First-principles data

PBEsol run on FeCoNi2 (No. 164), (10-10) surface plane, slab thickness = 6.4 Å finished: mean nearest-neighbor separation = 2.411 Å, film thickness (nucleus to nucleus) = 5.426 Å, shortest interatomic distance = 2.376 Å
r²SCAN run on MnRuIrGe (F-43m), (110) surface, 6.3 Å film finished: mean nearest-neighbor separation = 2.539 Å, film thickness (nucleus to nucleus) = 4.584 Å, shortest interatomic distance = 2.443 Å
r²SCAN run on Ag2Al3 (R-3m), (0001) surface, 10.8 Å film finished: mean nearest-neighbor separation = 2.839 Å, film thickness (nucleus to nucleus) = 9.120 Å, shortest interatomic distance = 2.819 Å
HSE06 run on Ca2CdO3 (No. 71), (001) surface plane, slab thickness = 10.0 Å finished: mean nearest-neighbor separation = 2.274 Å, film thickness (nucleus to nucleus) = 8.184 Å, shortest interatomic distance = 2.236 Å
r²SCAN run on SrPd2In (P63/mmc), (10-10) surface, 7.9 Å film finished: mean nearest-neighbor separation = 2.781 Å, film thickness (nucleus to nucleus) = 6.089 Å, shortest interatomic distance = 2.671 Å
r²SCAN run on MoPt2 (No. 71), (110) surface plane, slab thickness = 6.8 Å finished: mean nearest-neighbor separation = 2.677 Å, film thickness (nucleus to nucleus) = 4.528 Å, shortest interatomic distance = 2.651 Å
rev-vdW-DF2 run on manganese(II) bromide (MnBr2) (No. 186), 2D sheet, 2L finished: mean nearest-neighbor separation = 2.683 Å, distance between the outermost atomic planes = 9.306 Å, mean interlayer d-spacing = 6.268 Å
PBEsol run on TbNbO4 (C2/c), (010) surface, 5.5 Å film finished: mean nearest-neighbor separation = 1.906 Å, film thickness (nucleus to nucleus) = 4.630 Å, shortest interatomic distance = 1.834 Å
r²SCAN run on YSc2N3 (Pmmn), (100) surface, 8.1 Å film finished: mean nearest-neighbor separation = 2.172 Å, film thickness (nucleus to nucleus) = 6.699 Å, shortest interatomic distance = 2.070 Å
r²SCAN run on Zr4AsN2S (No. 187), (11-20) surface plane, slab thickness = 8.4 Å finished: mean nearest-neighbor separation = 2.320 Å, film thickness (nucleus to nucleus) = 7.555 Å, shortest interatomic distance = 2.169 Å
PBEsol run on Fe4Co3Pd (I4/mmm), (100) surface, 9.6 Å film finished: mean nearest-neighbor separation = 2.409 Å, film thickness (nucleus to nucleus) = 7.783 Å, shortest interatomic distance = 2.344 Å
r²SCAN run on LuCuAs2 (No. 129), (100) surface plane, slab thickness = 3.8 Å finished: mean nearest-neighbor separation = 2.550 Å, film thickness (nucleus to nucleus) = 3.345 Å, shortest interatomic distance = 2.444 Å
PBEsol run on Tm2Ni2Al (No. 71), (100) surface plane, slab thickness = 4.1 Å finished: mean nearest-neighbor separation = 2.470 Å, film thickness (nucleus to nucleus) = 2.563 Å, shortest interatomic distance = 2.277 Å
r²SCAN+D3(BJ) run on HfZrS2Se2 (No. 12), 2D sheet, 2L finished: mean nearest-neighbor separation = 2.585 Å, distance between the outermost atomic planes = 9.268 Å, mean interlayer d-spacing = 6.100 Å
r²SCAN run on BaCu2Si (No. 194), (11-20) surface plane, slab thickness = 10.3 Å finished: mean nearest-neighbor separation = 2.575 Å, film thickness (nucleus to nucleus) = 9.577 Å, shortest interatomic distance = 2.364 Å
r²SCAN run on Nb2Mo3 (R-3m), (0001) surface, 9.2 Å film finished: mean nearest-neighbor separation = 2.630 Å, film thickness (nucleus to nucleus) = 7.788 Å, shortest interatomic distance = 2.489 Å
r²SCAN run on Ti3MoGa2 (P4/mmm), (110) surface, 9.0 Å film finished: mean nearest-neighbor separation = 2.680 Å, film thickness (nucleus to nucleus) = 7.184 Å, shortest interatomic distance = 2.641 Å
r²SCAN run on InAl2P2Sb (P3m1), (11-20) surface, 6.1 Å film finished: mean nearest-neighbor separation = 2.444 Å, film thickness (nucleus to nucleus) = 5.285 Å, shortest interatomic distance = 2.320 Å
r²SCAN run on Rh2NiGe (No. 225), (110) surface plane, slab thickness = 4.2 Å finished: mean nearest-neighbor separation = 2.506 Å, film thickness (nucleus to nucleus) = 2.230 Å, shortest interatomic distance = 2.493 Å
HSE06+D3 run on Mg2Al2S3Te2 (P-3m1), sheet, 2 layers finished: mean nearest-neighbor separation = 2.419 Å, distance between the outermost atomic planes = 28.45 Å, mean interlayer d-spacing = 16.08 Å
r²SCAN run on RhAuIn4 (No. 123), (101) surface plane, slab thickness = 3.7 Å finished: mean nearest-neighbor separation = 2.681 Å, film thickness (nucleus to nucleus) = 1.833 Å, shortest interatomic distance = 2.631 Å
HSE06 run on α-gallium fluoride, (10-10) surface plane, slab thickness = 7.2 Å finished: mean nearest-neighbor separation = 1.796 Å, film thickness (nucleus to nucleus) = 8.571 Å, shortest interatomic distance = 1.705 Å
r²SCAN run on Zr2Sn (No. 62), (001) surface plane, slab thickness = 18.2 Å finished: mean nearest-neighbor separation = 2.985 Å, film thickness (nucleus to nucleus) = 16.89 Å, shortest interatomic distance = 2.894 Å
r²SCAN run on bcc vanadium, (11-20) surface plane, slab thickness = 10.7 Å finished: mean nearest-neighbor separation = 2.496 Å, film thickness (nucleus to nucleus) = 8.146 Å, shortest interatomic distance = 2.477 Å